Crystal & Symmetry & Functional & Remark & Result \\
\hline
WRu4 & I4/m & r2SCAN-L & - & DOS near EF (about ±0.2 eV) 1.025 states/eV per atom \\
Au2PbGa2 & P63/mmc & PBEsol & doubtful & DOS near EF (about ±0.2 eV) 0.355 states/eV per atom; modulus of rigidity (Hill average) 17.25 GPa; VRH Young's modulus 48.29 GPa; Hill-averaged Poisson ratio 0.400; longitudinal sound speed in the polycrystalline material 2.984 km/s; vt (polycrystal) 1.219 km/s \\